First-principles data

one N atom replacing O in the vicinity of the bixbyite-type In₂O₃(001)/amorphous Al₂O₃ interface, 2.5 Å into the bixbyite In2O3 from interface 1
functional: TASK
remark: one site in one model; includes a wider rearrangement of the stack; an unsure charge correction; the same calculation in HSE06 missed its lab check
transition level above valence band of bixbyite In2O3 (+5/+4): 0.38 eV
transition level above valence band of bixbyite In2O3 (+4/0): 0.85 eV